DFT results

At the HSE06 hybrid DFT level, a native Ge interstitial (Ge_i) in Ge1 Pd1 S3 (C2/m) (remark: further charges may be stable) shows a charge-state transition level (+/2+) referenced to the VBM of 0.88 eV, a charge-state transition level (+/2+) under the CBM of 1.34 eV, a charge-state transition level (0/+) referenced to the VBM of 1.02 eV and a charge-state transition level (0/+) under the CBM of 1.20 eV.
At the DD-RSH-CAM level, a H interstitial defect (H_i) in stephanite (Ag5SbS4) shows a charge-state transition level (−/+) referenced to the VBM of 1.44 eV and a charge-state transition level (−/+) under the CBM of 0.35 eV.
According to HSE06 hybrid DFT, a Co interstitial defect (Co_i) in Zn20Sn20O60 glass (mean over sites) (remark: this method failed its lab check; a learned potential made the glass; only 3 of 6 sites gave a value; often metastable) has a charge-state transition level (+/2+) referenced to the VBM of 3.28 eV and a charge-state transition level (+/2+) under the CBM of -0.80 eV.
At the HSE06 hybrid DFT level, an Ag interstitial defect (Ag_i) in Si42.86N57.14 glass (mean over sites) (remark: this method failed its lab check in oxides; a learned potential made the glass; the carrier often lies away from the defect; often metastable) shows a charge-state transition level (+/3+) referenced to the VBM of -0.06 eV and a charge-state transition level (+/3+) under the CBM of 4.27 eV.
At the HSE06 hybrid DFT level, an As antisite on the B site (AsB) in zinc-blende boron arsenide (remark: further charges may be stable) shows a charge-state transition level (+/2+) referenced to the VBM of 0.79 eV, a charge-state transition level (+/2+) under the CBM of 1.04 eV, a charge-state transition level (0/+) referenced to the VBM of 1.29 eV and a charge-state transition level (0/+) under the CBM of 0.54 eV.
According to r2SCAN with HSE06 band edges, a Fe atom occupying a Ga lattice site (FeGa) in Ga1 In1 N2 (I-42d) has a charge-state transition level (2+/3+) referenced to the VBM of 0.14 eV.
According to HSE06 hybrid DFT, a F atom occupying a S lattice site (FS) in Cs2 Ni3 S4 (P6_3/mmc) (site 4f at 1/3 2/3 0.65) has a charge-state transition level (0/+) referenced to the VBM of 0.65 eV and a charge-state transition level (0/+) under the CBM of 1.73 eV.
According to HSE06 hybrid DFT, Mg on Ga's site in CuCdGaS3 (Cm) has a charge-state transition level (−/0) referenced to the VBM of 0.13 eV and a charge-state transition level (−/0) under the CBM of 1.28 eV.